Simulation summary

formula & system & method & remark & shortest bond length O-Hf [Å] & longest bond length O-Hf [Å] & bond length O-Mo (to the adsorbate) [Å] \\
\hline
clean ($\bar{1}$11)-oriented monoclinic HfO$_2$ surface & surface O atom (bonded to 2 Hf, and to Mo of the adsorbate; 0.2 Å above the adsorbate-free surface's top heavy atom) beside the adsorbed product of the step MoO2Cl2 → MoO2Cl* + Cl*, adsorbed at a surface density of 0.76 × 10¹⁴ per cm² & r2SCAN+rVV10 & the product may have lower forms & 2.29 & 2.38 & 1.84 \\